Calculated properties

[optB88-vdW+U] Zn5MnSe6 in Pmm2, #25: largest spin moment on one atom = 4.522 μB
[DFT (PBE)] LaBi2FeO6 in R3: largest spin moment on one atom = 4.007 μB
[DFT (PBEsol)] Rb3Cs3Cl3IBr2 in Cmm2, #35, S_Br defect, 1 of 6 replaced (remark: doubtful): largest spin moment on one atom = 0.725 μB
[DFT-LDA] Zn2MgTe3 in P3m1, #156, neutral Vac_Zn defect (site 4 of 4), supercell size: 36 atoms: largest spin moment on one atom = 0.009 μB
[DFT (PBEsol)] Al6VGaO12 in R3 (remark: doubtful): largest spin moment on one atom = 1.820 μB
[r2SCAN meta-GGA] O3-type sodium chromium disulfide (11-20) surface in R-3m, #166, 7.1 Å thin film: largest spin moment on one atom = 3.117 μB
[DFT (PBEsol)] yttrium niobate in P2/c, #13, neutral H_i defect, supercell size: 24 atoms (remark: doubtful): largest spin moment on one atom = 0.441 μB
[DFT-LDA] O3-potassium chromium disulfide (11-20) surface, 7.2 Å thin film: largest spin moment on one atom = 3.381 μB
[DFT (PBE)] TiMgCs2Br6 in P-3m1, #164: largest spin moment on one atom = 1.535 μB
[DFT (PBEsol)] cesium nickel trichloride in P63/mmc, #194: largest spin moment on one atom = 1.414 μB; vs experimental value: ordered moment = 1.04 μB (for Ni, neutron scattering)
[revPBE] Na2MnCl4 in Pbam, (010) surface, 12.0 Å film: largest spin moment on one atom = 4.658 μB
[revPBE] MnZnF4 in Cmmm: largest spin moment on one atom = 4.650 μB
[WC] B2 FeCo in Pm-3m: largest spin moment on one atom = 2.715 μB; vs experimental value: ordered moment = 2.8 μB (for Fe, ordered alloy, approximate, neutron diffraction and magnetization)
[DFT-LDA] AuCrS2 in R-3m, (11-20) surface, 7.1 Å film: largest spin moment on one atom = 2.759 μB
[DFT-LDA] InAlP2 in P3m1, neutral In vacancy (site 1 of 2), 32-atom cell: largest spin moment on one atom = 0.614 μB
[DFT (PBE)] MnZrO3 in R3c: largest spin moment on one atom = 3.962 μB
[r2SCAN meta-GGA] NaO in P31m, F substituting for O (site 1 of 2), 1 in 18 (remark: doubtful): largest spin moment on one atom = 0.731 μB
[r2SCAN meta-GGA] AlGa2In3P6 in P3m1, #156, neutral Vac_P defect (site 5 of 6), supercell size: 36 atoms: largest spin moment on one atom = 0.122 μB
[DFT (PBEsol)] WTi3O8 in C222: largest spin moment on one atom = 0.326 μB
[DFT (PBEsol)] Sc2BiTiO6 in R3, #146: largest spin moment on one atom = 0.295 μB
[HSE06 hybrid DFT] Al2CrMnO4Cl4 in Fmm2, #42, isolated sheet, layer count 2: largest spin moment on one atom = 3.372 μB
[HSE06+D3(BJ)] Cu2SeSO8 in Amm2, #38: largest spin moment on one atom = 0.814 μB
[r2SCAN meta-GGA] Zn4MnSe5 in R3m, #160: largest spin moment on one atom = 4.323 μB
[DFT (PBEsol)] Mn2FeCo3P3 in Amm2: largest spin moment on one atom = 2.654 μB, energy of mixing from MnCoP and FeCoP in the P-62m structure = -4.370 meV/atom
[r²SCAN+rVV10] manganese(II) selenide in C2/m, #12, with +2% equibiaxial strain applied parallel to (11-20): largest spin moment on one atom = 4.305 μB
[DFT (PBE)] RuCoNa2O4 (0 1 0) surface in C2/m, #12, 4.5 Å thin film: largest spin moment on one atom = 2.299 μB
[rVV10] CdNiCl4 in C2/m: largest spin moment on one atom = 1.471 μB
[r2SCAN meta-GGA] CrLiPBr (11-20) surface in P3m1, #156, 7.0 Å thin film: largest spin moment on one atom = 3.649 μB
[DFT-LDA] Cd3S2Se in P3m1, #156, Mn_Cd defect (site 5 of 6), 1 of 18 replaced: largest spin moment on one atom = 4.604 μB
[rev-vdW-DF2] pyrochroite H2MnO2, isolated sheet, 1 layer thick (remark: not the ground state): largest spin moment on one atom = 4.487 μB
[PW91] Zn4TeSe3 in P-43m, In substituting for Zn, 1 in 16: largest spin moment on one atom = 0.130 μB
[r²SCAN+rVV10] CoCuRh4O8 in F-43m: largest spin moment on one atom = 2.569 μB